Calculated properties

With DFT-HSE06, we obtain for an isolated sheet of MnGeTe$_{3}$ in R$\bar{3}$ (layer count 1) a density of states within about 0.2 eV of the Fermi energy of 0.422 states/eV per atom, a spin polarization ratio near the Fermi energy of 99.84 % and a maximum atom-resolved spin moment of 4.436 μ_B.
Calculations on a Sc$_{2}$SbSe(11$\bar{2}$0) slab in P$\bar{6}$m2 (5.9 Å slab) with mBEEF yield a density of states within about 0.2 eV of the Fermi energy of 0.515 states/eV per atom.
With DFT-HSE06, we obtain for HgSnS in P3m1 a theoretical smallest direct gap of 1.103 eV and a directionally averaged hole effective mass (harmonic mean) of 0.425 m_e.
With DFT-PBEsol, we obtain for CaZnPH in R$\bar{3}$m a c$_{13}$ of 29.21 GPa, a c$_{33}$ of 111.1 GPa, a c$_{44}$ of 48.04 GPa, a Poisson's ratio from the Hill-averaged bulk and shear moduli of 0.197, an isotropic aggregate V$_{P}$ of 6.141 km s⁻¹ and an aggregate shear-wave velocity V$_{S}$ of 3.773 km s⁻¹.
Calculations on V$_{Se}^{×}$ in a sheet of Nb$_{2}$CSSe (35-atom cell, μ$_{i}$ = μ$_{i}$(pure element)) with PET-OMAD-S (machine-learned potential) yield a formation energy E$_{f}$ of 1.48 eV.
Calculations on the V_Ga⁰ defect in monoclinic InGaAl4Sb6 (indium gallium aluminum antimonide) in Pm (cell size N_atoms = 48) with DFT-HSE06 yield a theoretical largest gap near E$_{F}$ of 0.793 eV, a net spin magnetization integrated over the cell of 1 μ_B and a maximum atom-resolved spin moment of 0.179 μ_B.
With DFT (LDA), we obtain for an InAl$_{8}$(0 0 1) slab in I4/mmm (8.0 Å slab) (remark: doubtful: it includes the strain energy of another functional's geometry) a surface energy σ of 0.97 J m-2.
With HSE06+D3, we obtain for a sheet of Sc2BiSbTe6 in Pm (2 layers) (remark: doubtful) a conduction band minimum below the vacuum level of 3.36 eV.
Calculations on RuPdGaAl in Pmmm with DFT-r2SCAN yield a density of states within about 0.4 eV of the Fermi energy of 0.288 states/eV per atom.
Calculations on Sc$_{4}$Mn$_{4}$SiGe$_{3}$ in Pm with MACE-MPA-0 (machine-learned potential) (remark: not the ground state) yield a Hill-averaged shear modulus G$_{H}$ of 54.05 GPa, a VRH-averaged elastic modulus E of 134.6 GPa, a max. Γ phonon freq. (computed cell) of 320.8 cm⁻¹, an enthalpy of mixing ΔH$_{mix}$ from the Pnma end members ScMnSi and ScMnGe of 0.329 meV atom⁻¹, a Poisson's ratio from the Hill-averaged bulk and shear moduli of 0.245 and an isotropic aggregate V$_{P}$ of 5.444 km s⁻¹.
With PET-MAD-S 1.6 (machine-learned potential), we obtain for Hf$_{4}$InC$_{2}$As in P$\bar{6}$m2 (remark: without LO-TO splitting) a highest Γ-point phonon frequency of 551 cm⁻¹.
With HISS, we obtain for a LaScAgGa(1 1 0) slab in F$\bar{4}$3m (12.6 Å slab) a density of states within about 0.2 eV of the Fermi energy of 0.528 states/eV per atom.
With DFT (LDA), we obtain for the (110) surface of Hf2TaNi in P4/mmm (13.2 Å film) a WF of 3.70 eV.
With PET-MAD-S 1.6 (machine-learned potential), we obtain for Hg substituting for Cd in Cd2GeAs4 in Pnma (1 in 8) a ΔE$_{sub}$ of 0.61 eV.
With rVV10, we obtain for Re$_{Si}$ (site 2 of 2) in SiSe$_{2}$ in P2$_{1}$/c (1/8 substitution) a net spin magnetization integrated over the cell of 1 μ_B and a maximum atom-resolved spin moment of 0.524 μ_B.
Calculations on a Hf$_{3}$CuC(1 1 0) slab in Cmcm (9.5 Å slab) with DFT-r2SCAN yield a mean nearest-neighbour (NN) spacing of 2.290 Å, a film thickness measured between the outermost atomic centers of 8.375 Å and a minimum nearest-neighbour distance of 2.085 Å.
With rVV10, we obtain for LuH$_{2}$Br in R$\bar{3}$m an average volume per atom of 14.9 Å³/atom.
Calculations on Mn$_{4}$Ir$_{2}$Rh$_{4}$Pt$_{2}$Al$_{3}$Ga in Fmm2 with DFT-r2SCAN yield a magnetic moment of 1.15 Bohr magnetons per atom.
Calculations on scheelite-type SrCrO$_{4}$ with r²SCAN+rVV10 yield a directionally averaged hole effective mass (harmonic mean) of 2.894 m_e.
Calculations on TiNb$_{8}$ in C2/m with DFT-r2SCAN yield a density of states within about 0.4 eV of the Fermi energy of 1.383 states/eV per atom.
Calculations on a (11$\bar{2}$0)-oriented film of Ti$_{6}$GaN (thickness t ≈ 12 Å (ordered-cell indices), Hf substitution at the outermost Ti sites) with DFT-HSE06 yield a density of states within about 0.2 eV of the Fermi energy of 0.619 states/eV per atom.
Calculations on Mn$_{W}^{×}$ in Ti$_{5}$WMn$_{4}$ in P4/mmm (40 atoms/cell) with DFT-r2SCAN yield a spin polarization ratio near the Fermi energy of -55.26 % and a maximum atom-resolved spin moment of 3.205 μ_B.
With DFT-r2SCAN, we obtain for Ta$_{Nb}$ (next to 3 Hf, 3 Mo and 6 Nb) in Hf$_{3}$Nb$_{2}$Mo$_{3}$C$_{4}$ in P3m1 (Ta doping level: 25%) an a-axis lattice constant of 3.129 Å, a c lattice constant of 19.96 Å, an average of the 12 shortest interatomic distances from the doping site of 3.089 Å and a ΔV/V (per-atom volumes) of -0.150 %.
Calculations on the (311) surface of PtAg3 in Pm-3m (4.8 Å film) with DFT-r2SCAN (remark: doubtful) yield a density of states within about 0.2 eV of the Fermi energy of 0.313 states/eV per atom.
Calculations on Ge$_{Al}$ (site 2 of 2) in La$_{12}$AgAl$_{3}$ in P4/mmm (1/6 substitution) with DFT-HSE06 yield a ΔE$_{sub}$ of -0.77 eV.
Calculations on Sn$_{Bi}^{×}$ in PbBi$_{2}$SnO$_{6}$ in R$\bar{3}$ (40 atoms/cell) with DFT-r2SCAN yield an average nearest-neighbor outward relaxation at the defect site of -0.340 Å and a maximum displacement of a host atom from its unrelaxed position of 0.921 Å.
With DFT-HSE06, we obtain for Nb substituting for Al in MoAl12 in Im-3 (1 in 48) a density of states within about 0.4 eV of the Fermi energy of 0.287 states/eV per atom.
With TM, we obtain for Ag$_{Mn}$ in CaMn$_{2}$Bi$_{2}$ in P$\bar{3}$m1 (1/12 substitution) (remark: doubtful: the moment doesn't fit the electron count, so bands are partly filled on this k-mesh) a net spin magnetization integrated over the cell of 4.967 μ_B and a maximum atom-resolved spin moment of 4.118 μ_B.
With DFT-PBEsol, we obtain for Ge2SnTe4 in C2/m a θ$_{D}$ from the mean sound velocity of 169.0 K.
Calculations on a FeCo$_{2}$Ni(11$\bar{2}$0) slab in R3m (6.2 Å slab) with DFT-HSE06 (remark: doubtful: the run may have ended in a false, metastable or unconverged electronic or spin state) yield a density of states within about 0.2 eV of the Fermi energy of 0.184 states/eV per atom, a spin polarization ratio near the Fermi energy of 25.37 % and a maximum atom-resolved spin moment of 3.319 μ_B.
With HSE03, we obtain for Nb$_{2}$WSe$_{2}$Te$_{4}$ in P3m1 a density of states within about 0.4 eV of the Fermi energy of 0.523 states/eV per atom.
Calculations on B$_{3}$P$_{2}$Sb in P3m1 with DFT-HSE06 yield a theoretical largest gap near E$_{F}$ of 0.619 eV and a theoretical gap between the highest occupied and lowest unoccupied levels of 0.619 eV.